First-principles data

1. amorphous oxide with a metal composition of In:Ga:Zn = 2:1:3, O atom (bonded to 1 Ga and 3 Zn; 3.86 Å from the defect) at interstitial H (charge -1; as a hydroxyl; nearest metals Zn at 2.5 Å, In at 2.5 Å, Zn at 2.5 Å, Zn at 2.6 Å and In at 2.7 Å): HSE06 on r2SCAN geometries (remark: such values missed their lab check; a learned potential made the glass; it may ionize in a larger cell; metals trap two of the electrons, and in HSE06 such forms are almost never as stable as charge +1) ¹⁷O QCC (C_Q) 0.99 MHz
2. [Ta(C6H5O)(OH)5]⁻ in aqueous solution, octahedral, singlet, ligand bound by 1 phenolic O; ligand, in any protonation state: phenolate: B3LYP-D4/C-PCM with no outer waters O–H distance for the bond involving the most positive hydrogen atom 0.968 angstrom, zero-point energy 413.5 kJ mol⁻¹, coordination number of tantalum 6
3. zinc-blende ZnSe (space group F-43m), Se on Zn's site, net spin 1 μB at charge +1 and 0 μB at charge 0: hybrid DFT (HSE06) (remark: such energies were too low in their lab check) vertical transition energy for radiative electron capture, initial charge state +1 1.31 eV, vertical photoionization energy for electron emission from charge state 0 2.24 eV, vertical emission energy for radiative hole capture at charge state 0 0.18 eV, vertical hole photoionization energy of the defect in charge state +1 1.11 eV
4. β-Si3N4(0001) surface terminated with 6.0 NH2 and 6.0 NH per nm², band of the symmetric N-H stretch of hydrogen-bonded NH2 bonded to Si (one mode per cell) at the reacting site after the step N-H* + Ru(EtCp)(dmpd) → N-Ru(EtCp)* + Hdmpd (dmpd = 2,4-dimethylpentadienyl), A_cell = 1.5 nm²: rev-vdW-DF2 (remark: the product may have lower forms) average bond length for the stretching mode 1.026 angstrom
5. diamond cubic silicon, defect pair of the carbon interstitial and nitrogen at a substitutional site, net magnetization 1 μB (q = 0), 0 μB (q = -1): HISS (remark: such barriers missed their lab check, and real ones can be far lower) height of the crossing point above the initial-state minimum in the configuration coordinate diagram, electron capture at q = 0 0.01 eV, Marcus barrier for electron capture in charge state 0 0.01 eV, nonradiative hole capture barrier in the Marcus approximation, charge state -1 before capture 1.63 eV
6. p(2×2) asymmetric-dimer reconstruction of clean Ge(100), surface Ge atom (bonded to 3 Ge, and to O of the adsorbate; 0.6 Å below the adsorbate-free surface's top heavy atom) beside intact adsorbed acetone, surface coverage 0.78 nm⁻²: r2SCAN on r2SCAN+rVV10 geometries Ge Bader charge (ground state) 0.52 e, final-state Bader charge of Ge, including the core-hole charge 0.31 e
7. amorphous ternary oxide containing indium and gallium in a mole ratio of 2 to 1, In atom (bonded to 5 O; 3.61 Å from the defect) at an O vacancy (charge +2; the missing O was bonded to 2 In and 1 Ga; nearest metals Ga at 2.0 Å, In at 2.0 Å, In at 2.5 Å, In at 3.4 Å and In at 3.4 Å): LAK on r2SCAN geometries (remark: such values missed their lab check, which had only other elements; a learned potential made the glass) C_Q (e²qQ/h) of ¹¹⁵In -153 MHz
8. N adatom on Ru(0001) already carrying 9.8 CO species/nm², lateral cell area: 1.02 nm²: rev-vdW-DF2 sum of net atomic Bader charges over the adsorbate -0.82 e, adsorption-induced work function change -0.08 eV, highest harmonic wavenumber of the adsorbate 536 1/cm
9. ordered Hf0.5Zr0.5O2 (space group Pc, #7), defect pair of an oxygen self-interstitial and a silicon atom occupying a hafnium lattice site, polar orthorhombic phase, Hf and Zr in alternate (001) planes, charge +2, at a 4-fold site of O, C1 symmetry, atom: the defect's Si, with 4 O as neighbours: DFT (r2SCAN) single-atom spring constant k_max along the stiffest direction with all other atoms clamped 46.3 eV/Å², intermediate principal value of the onsite force-constant tensor Φ_ii (all other atoms clamped) 37.1 eV/Å², minimum principal value of the onsite force-constant tensor Φ_ii (all other atoms clamped) 27.2 eV/Å²
10. wurtzite zinc(II) oxide (space group P6_3mc, #186), defect pair of a zinc vacancy and an aluminum atom occupying a zinc lattice site, charge -1, C1 symmetry, local vibrational mode: the 2nd highest of 7 found about its light atoms, mainly a stretch of O-Al: HSE06 at r2SCAN's lattice (remark: its lab check passed, but had no case like this; the defect has a further local mode, which wasn't calculated) harm. freq. 684 1/cm
11. cubic gallium(III) phosphide, gold atom occupying a gallium lattice site, charge +1, spin 3/2, about Td symmetry, nucleus: Ga with 4 P at 2.36 Å, 6.67 Å from the atom with the most spin, mean of 12 alike: hybrid DFT (HSE06) (remark: the ground state is unsure; the isotropic part lacks core polarization) ⁶⁹Ga isotropic hyperfine coupling -3.72 MHz, anisotropic part (A∥ − a_iso)/2 of the ⁶⁹Ga hyperfine interaction -0.10 MHz
12. reaction Cu(cod)* → Cu* + cod* on Al/Cu-terminated θ-CuAl2(101), cod: 1,5-cyclooctadiene: RPBE//rev-vdW-DF2 (remark: this method puts whole depositions too far uphill) ΔE_rxn (species adsorbed separately) -0.08 eV
13. Zr-O bond scission by aqueous HF2⁻ in Zr(OSiH3)2(OH)-OSiH3 (a model cluster for Zr silicate), 3 additional explicit waters, etchant concentration 1 mol L⁻¹, via initial coordination of the entering ligand to the metal, not the lowest route located: LC-ωPBE-D3(BJ)/SMD//B3LYP-D4 (remark: this method missed its lab check; the metal has fewer neighbors than in many solids, so may react far more easily than its film; the metal may hold too few waters; ωB97M-V's barriers on metals are below measured ones; forms with a further bridge, which can be much lower, were left out) free energy of activation ΔG_act (25 °C, max. rise from reactants or any prior minimum) 83.5 kJ mol⁻¹
14. solid Fe2(C3H6Se2)(CO)6 (C3H6Se2 has SMILES [Se-]CCC[Se-]), molecular crystal, space group P21, 2 formula units per primitive cell, an ordered model of a disordered crystal: rev-vdW-DF2 (remark: this method missed its lab check on differences between like compounds; this functional's sublimation energies depend on the pseudopotentials) static-lattice sublimation energy 106.9 kJ mol⁻¹, molar enthalpy of sublimation at T = 298 K 102.3 kJ mol⁻¹, ΔE (crystal → unrelaxed gas-phase molecules) 108.7 kJ mol⁻¹, conformational energy change from the in-crystal to the relaxed gas-phase geometry -1.8 kJ mol⁻¹
15. substitutional Ti at the W site in a freestanding 2H-WSe2 monolayer under a tensile biaxial strain of 2%: hybrid DFT (HSE06) (remark: such sites, shapes and spins missed their lab check) net Bader charge of Ti in the -1 charge state 1.61 e, net spin polarization N_↑ − N_↓ in the -2 charge state 0.0 Bohr magnetons, nearest-neighbor distance of the Ti atom (to Se) in the -2 charge state 2.54 angstrom, net Bader charge of Ti in the -2 charge state 1.60 e
16. surface formed by adsorbing HBr on bare rutile GeO2(110) at an areal density of 3.7 nm⁻², A = 1.07 nm² per surface cell: r2SCAN+rVV10 (remark: from a provisional projection; sensitive to the slab's thickness) H-O ICOHP (avg.), added H attached to 1 O -8.66 eV, ICOBI bond index of the H–O bonds, averaged over added H with O coordination number 1 0.71
17. alpha-quartz silicon dioxide (space group P3_221, #154), defect pair of an oxygen self-interstitial and a sulfur atom occupying an oxygen lattice site, charge -1, spin 1/2, about C1 symmetry, nucleus: Si with 4 O at 1.59 to 1.64 Å, 2.89 Å from the atom with the most spin: DD-PBE0 on HSE06 geometries (remark: this charge is never the stable one; the isotropic part lacks core polarization) isotropic HFCC of ²⁹Si 14.1 MHz, ²⁹Si anisotropic hyperfine parameter b (with A∥ = a + 2b) -0.32 MHz
18. the reaction SiFI2* → SiFI* + I* on Si/Ti-terminated C54-TiSi2(131) (axes a < b < c): harmonic transition-state theory on rev-vdW-DF2 (remark: this method missed its lab check on barriers) log10 of the forward rate constant in s⁻¹ at 200 °C 12.1, log10 of the forward rate constant in s⁻¹ at 300 °C 12.2, log10 of the forward rate constant in s⁻¹ at 400 °C 12.2, log10 of the reverse rate constant in s⁻¹ at 300 °C, per site at unit coverages 6.4
19. amorphous oxide with a metal composition of In:Ga:Zn = 2:1:2, O atom (bonded to 2 Ga and 1 Zn at 1.81 to 1.98 Å), quenched, defect-free, sample ID 5: HSE06 on r2SCAN geometries (remark: such values missed their lab check; a learned potential made the glass; the sign means little, as η is near 1) ¹⁷O QCC (C_Q) -4.66 MHz
20. single Cl atom on a freestanding 1H-WSe2 monolayer with one Se vacancy in the top surface, resting site of an atom coming from above: r2SCAN+rVV10 max. harmonic vib. freq. of the guest (frozen host) 266 1/cm, ω_harm of the guest (2nd highest mode, fixed sheet) 217 1/cm, harmonic frequency of the adsorbate's 3rd highest mode (substrate held fixed) 191 1/cm
21. rhenium (Re) (space group P6_3/mmc, #194), O–vacancy complex, vacancies in thermal equilibrium, O2 partial pressure of 1 bar, neglecting compound formation: r2SCAN+rVV10 on rescaled r2SCAN geometries (remark: not checked against measurements) log10 of the oxygen solubility (atoms per host atom) at 100 °C -20.1, log10 of the oxygen solubility (atoms per host atom) at 400 °C -13.2, log10 of the oxygen solubility (atoms per host atom) at 800 °C -9.9
22. bare W(110), reaction WF4* → WF3* + F* (further dissociation; following WF6 → WF5* + F* and then WF5* → WF4* + F*; the grafted W is bonded to four W of the surface), 1.13 nm² cell: rev-vdW-DF2//r2SCAN+rVV10 (remark: not checked against measurements) forward activation energy 0.68 eV, energy barrier of the reverse step 0.84 eV
23. amorphous ternary oxide containing indium and zinc in a mole ratio of 2 to 1, O atom (bonded to 2 In and 2 Zn; 3.47 Å from the defect) at interstitial H (charge -1; as a hydroxyl; nearest metals In at 2.2 Å, In at 2.5 Å, Zn at 2.5 Å, In at 2.9 Å and Zn at 3.2 Å): HSE06 on r2SCAN geometries (remark: such values missed their lab check; a learned potential made the glass; it may ionize in a larger cell; metals trap two of the electrons, and in HSE06 such forms are almost never as stable as charge +1; the sign means little, as η is near 1) ¹⁷O QCC (C_Q) 2.98 MHz
24. reaction iPr-amd* → CH3CH(CH3)NCCH3* + CH3CH(CH3)N* on Al-terminated Ni2Al3(10-11), iPr-amd: N,N'-diisopropylacetamidinate: optB88-vdW//rev-vdW-DF2 (remark: the same calculation in rev-vdW-DF2 missed its lab check) activation energy from the adsorbed reactant 0.48 eV